amorphous form of InGaZnO$_4$, In atom (neighbours O at 2.12, 2.14, 2.21 and 2.31 Å; H at 1.80 Å; nearest metal In at 3.14 Å; 1.8 Å from the defect) at an O vacancy holding one H (charge -1; as H on metal; the missing O was bonded to 2 In and 2 Zn; nearest metals In at 2.0 Å, Zn at 2.0 Å, In at 2.5 Å, Zn at 2.8 Å and Ga at 3.6 Å)
functional: HSE06 on r2SCAN geometries
remark: such values missed their lab check, which had only other elements; a learned potential made the glass; it may ionize in a larger cell; metals trap two of the electrons, and in HSE06 such forms are almost never as stable as charge +1
quadrupole coupling constant C_Q of ¹¹⁵In: -315 MHz
quadrupole asymmetry parameter η: 0.81

amorphous phase of In-Ga-Zn-O with 4:1:1 cation stoichiometry, In atom (bonded to 6 O; to 5 O without the defect; 2.72 Å from the defect) at interstitial H (charge +1; as a hydroxyl; nearest metals Zn at 2.3 Å, In at 2.6 Å, Ga at 2.7 Å, In at 2.7 Å and In at 2.9 Å)
functional: HSE06 on r2SCAN geometries
remark: such values missed their lab check, which had only other elements; a learned potential made the glass; includes a lasting rearrangement of the glass
quadrupole coupling constant C_Q of ¹¹⁵In: 313 MHz

amorphous phase of In-Ga-Zn-O with 2:1:1 cation stoichiometry, In atom (bonded to 4 O; 3.34 Å from the defect) at an O vacancy holding one H (charge +1; as H on metal; the missing O was bonded to 3 In and 1 Zn; nearest metals In at 1.9 Å, In at 2.5 Å, Zn at 2.6 Å, In at 2.7 Å and In at 3.3 Å)
functional: LAK on r2SCAN geometries
remark: such values missed their lab check, which had only other elements; a learned potential made the glass; includes a lasting rearrangement of the glass; the sign means little, as η is near 1
quadrupole coupling constant C_Q of ¹¹⁵In: -227 MHz

amorphous phase of In-Ga-Zn-O with 2:1:3 cation stoichiometry, In atom (with a share of the trapped electrons; neighbours O at 2.07, 2.19, 2.24 and 2.34 Å; nearest metal In at 2.98 Å; 3.42 Å from the defect) at an O vacancy holding one H (charge -1; as H on metal; the missing O was bonded to 2 In and 1 Zn; nearest metals Zn at 1.8 Å, In at 2.1 Å, In at 2.3 Å, In at 3.3 Å and In at 3.4 Å)
functional: LAK on r2SCAN geometries
remark: such values missed their lab check, which had only other elements; a learned potential made the glass; metals trap two of the electrons, and in HSE06 such forms are almost never as stable as charge +1; includes a lasting rearrangement of the glass; the sign means little, as η is near 1
quadrupole coupling constant C_Q of ¹¹⁵In: -223 MHz
quadrupole asymmetry parameter η: 0.91

amorphous phase of In-Ga-Zn-O with 5:1:6 cation stoichiometry, In atom (bonded to 5 O at 2.08 to 2.22 Å), quenched sample no. 2, free of defects
functional: HSE06 on r2SCAN geometries
remark: such values missed their lab check, which had only other elements; a learned potential made the glass
quadrupole coupling constant C_Q of ¹¹⁵In: -186 MHz

amorphous form of In$_2$O$_3$, In atom (bonded to 5 O; 3.79 Å from the defect) at interstitial H (charge -1; as H on metal; nearest metals In at 1.8 Å, In at 1.9 Å, In at 2.8 Å, In at 2.9 Å and In at 3.5 Å)
functional: LAK on r2SCAN geometries
remark: such values missed their lab check, which had only other elements; a learned potential made the glass; usually not the lowest form at this charge
quadrupole coupling constant C_Q of ¹¹⁵In: 92 MHz

amorphous phase of In-Ga-Zn-O with 10:1:1 cation stoichiometry, In atom (bonded to 5 O; to 6 O without the defect; 2.31 Å from the defect) at an O vacancy (charge 0; the missing O was bonded to 3 In; nearest metals In at 1.9 Å, In at 2.0 Å, In at 2.3 Å, In at 3.5 Å and In at 3.8 Å)
functional: r2SCAN meta-GGA
remark: such values missed their lab check, which had only other elements; a learned potential made the glass; it may ionize in a larger cell
quadrupole coupling constant C_Q of ¹¹⁵In: 167 MHz
quadrupole asymmetry parameter η: 0.86

amorphous phase of In-Ga-Zn-O with 3:1:1 cation stoichiometry, In atom (neighbours O at 2.10, 2.11, 2.20 and 2.21 Å; H at 1.82 Å; nearest metal In at 3.24 Å; 1.82 Å from the defect) at an O vacancy holding one H (charge +1; as H on metal; the missing O was bonded to 1 In and 3 Zn; nearest metals Zn at 2.0 Å, Zn at 2.1 Å, Zn at 2.4 Å, In at 2.5 Å and In at 3.0 Å)
functional: r2SCAN meta-GGA
remark: such values missed their lab check, which had only other elements; a learned potential made the glass
quadrupole coupling constant C_Q of ¹¹⁵In: -118 MHz
quadrupole asymmetry parameter η: 0.70